Q: What does HSE12s give for antiperovskite Ca3SnO (space group Pm-3m) (-0.75% uniaxial strain along [111]) (remark: doubtful)?
A: The theoretical bandgap energy is 0.39 eV.